Computed values

r2SCAN+rVV10 predicts that PdBr4Cl (P-1) has a hole mass m_h at 18 degrees from [110] of 5.7 m_0, a hole mass m_h at 9 degrees from [1−10] of 14 m_0 and a m_h* (19° from c*) of 19 m_0.

r2SCAN shifted to the HSE06 gap+SOC gives K2Tl2PbCl6 (C2/m) a long-wavelength index of refraction of 1.88, an ε_∞ of 3.52, a n(589 nm) of 1.95, a birefringence Δn at long wavelengths of 0.048, a Δn(589 nm) of 0.070 and an Abbe number of 16.